DFT results

crystal & symmetry & system & observed & functional & result \\
\hline
ordered GeSe₀.₂₅Te₀.₇₅ & Pm & at 4 GPa & - & HSE06 & average volume per atom 24 Å³/atom \\
IrHfSi & P-62m & on the lattice of TiIrSi & unstrained IrHfSi (C37 (Co2Si type), Pnma): band gap 0 eV (a metal, no gap) & r2SCAN & calculated band gap 0.0 eV \\
Fe₂MnSi & P4₂/mmc & - & - & PBEsol & formation enthalpy -0.3 eV per atom \\
MgPt2Al & P4/mmm & - & - & PBEsol & average volume per atom 15 Å³/atom \\